Calculated properties

Ca2Mg5Si8O22(OH)2 [C2/m, No. 12] | RPBE (remark: of the electrons alone, at long wavelengths) | refractive index 1.64 | birefringence 0.0400; vs observed: refractive index = 1.616 (tremolite, single crystal, at 589 nm, single listed index), size of the birefringence = 0.026 (tremolite, at 589 nm)